Calculated properties

Q: What does transition-state theory on HSE06-D3(BJ)//r2SCAN+rVV10 give for the reaction Hf(NMe2)4 → HfC8H24N4(H)* (in which the surface's O-H bond parts, with what it took from the surface in brackets; Hf(NMe2)4 = tetrakis(dimethylamido)hafnium) at a full inhibitor layer of butanoic acid (bound by nPrCOOH + OH* → C4H7O2* + H2O; 5.0 per nm²), less one molecule per cell, on amorphous HfO2 with 6.7 OH per nm² (1.19 nm² cell, gas at 10 Pa) (remark: not checked against measurements; one patch of a glass that a learned potential made; with estimated vibrations)?
A: The log10 of the rate constant of the reaction from the adsorbed state in s⁻¹ (250 °C) is -2.0.

Q: What does transition-state theory on optB88-vdW//r2SCAN+rVV10 give for the reaction Ru(tmm)(CO)3 → Ru(tmm)(CO)2* + CO* (Ru(tmm)(CO)3 = tricarbonyl(trimethylenemethane)ruthenium) at a full inhibitor layer of octylphosphonic acid (bound by OctPO3H2 → PC8H18O3* + ½ H2; 5.0 per nm²) on clean (100) surface of TiN (at a gas pressure of 10 Pa, in a 1.78 nm² simulation cell) (remark: not checked against measurements; from a constrained structure, not a true saddle; with estimated vibrations)?
A: The log10 of the rate constant of the reaction from the adsorbed state in s⁻¹ (250 °C) is -40.7.

Q: What does transition-state theory on rev-vdW-DF2//r2SCAN+rVV10 give for the reaction O-[C10H23Si]* + Ru(EtCp)2 → O-Ru(EtCp)* + [C10H23Si]EtCp (Ru(EtCp)2 = bis(ethylcyclopentadienyl)ruthenium) at a full inhibitor layer of (dimethylamino)dimethyl(octyl)silane (bound by SiMe2(nOct)(NMe2) + H* → SiC10H23* + C2H7N; 2.8 per nm²), less one molecule per cell, on non-crystalline SiO$_{2}$ with 4.1 surface OH groups per square nanometer (at a gas pressure of 10 Pa, in a 1.45 nm² simulation cell) (remark: not checked against measurements; from a constrained structure, not a true saddle; one patch of a glass that a learned potential made; the reference layer relaxed to a lower form; the slab has a lower form; with estimated vibrations)?
A: The log10 of the rate constant of the reaction from the adsorbed state in s⁻¹ (250 °C) is -42.6.

Task: estimate the transition-state theory on optB88-vdW//r2SCAN+rVV10 result for the reaction O-H* + MoCl5 → O-MoCl4* + HCl at a full inhibitor layer of pinacolborane (bound by HBpin + H* → BC6H12O2* + H2; 2.7 per nm²), less one molecule per cell, on non-crystalline Al$_{2}$O$_{3}$ with 7.2 surface OH groups per square nanometer (at a gas pressure of 10 Pa, in a 1.11 nm² simulation cell) (remark: not checked against measurements; one patch of a glass that a learned potential made; the slab has a lower form; with estimated vibrations).
Answer: log10 of the rate constant of the reaction from the adsorbed state in s⁻¹ (400 °C) 4.7

Q: What does transition-state theory on rev-vdW-DF2//r2SCAN+rVV10 give for the reaction [C6H17N2Si]* + TiCl4 → Cl* + [C6H17N2Si]TiCl3* at a full inhibitor layer of bis(dimethylamino)dimethylsilane (bound by SiMe2(NMe2)2 → SiC6H17N2* + ½ H2; 1.9 per nm²) on Ru (0001), bare (at a gas pressure of 10 Pa, in a 1.57 nm² simulation cell) (remark: not checked against measurements; from a constrained structure, not a true saddle; the adsorbed precursor is ionized, so this holds only at about one per cell; with estimated vibrations)?
A: The log10 of the rate constant of the reaction from the adsorbed state in s⁻¹ (250 °C) is 7.2.

Task: estimate the transition-state theory on optB88-vdW//r2SCAN+rVV10 result for the reaction HfCl4 → HfCl3* + Cl* at a full inhibitor layer of aniline (bound by aniline → C6H6N* + ½ H2; 3.5 per nm²) on W(110), with half a layer of O in threefold hollows (2×1) (1.70 nm² cell, gas at 10 Pa) (remark: not checked against measurements; the top may be a constrained point on the way into the layer; with estimated vibrations).
Answer: log10 of the rate constant of the reaction from the adsorbed state in s⁻¹ (250 °C) -3.1

Task: estimate the transition-state theory on HSE06-D3(BJ)//r2SCAN+rVV10 result for the reaction Si3H8 → Si2H5* + SiH3* on clean p(2×2)-reconstructed Ge(100) surface with asymmetric dimers (at a gas pressure of 10 Pa, in a 1.28 nm² simulation cell) (remark: r2SCAN+rVV10 missed its lab check on sticking probabilities; a lower path may exist; with estimated vibrations).
Answer: log10 of the rate constant of the reaction from the adsorbed state in s⁻¹ (250 °C) 3.5

Q: What does transition-state theory on rev-vdW-DF2//r2SCAN+rVV10 give for the reaction Ru(EtCp)(dmpd) → Ru(EtCp)* + dmpd* (Ru(EtCp)(dmpd) = (2,4-dimethylpentadienyl)(ethylcyclopentadienyl)ruthenium) on bare TaN(100) (cubic, distorted) (at a gas pressure of 10 Pa, in a 1.54 nm² simulation cell) (remark: this method missed its lab check on sticking probabilities; a higher saddle may lie on the way; a structure isn't fully relaxed; an unconfirmed saddle; crowded by its periodic images; its electronic state is in doubt; the adsorbed molecule has a nearly broken bond; the ideal slab's distortion is peculiar to this cell; with estimated vibrations)?
A: The log10 of the rate constant of the reaction from the adsorbed state in s⁻¹ (250 °C) is -3.0.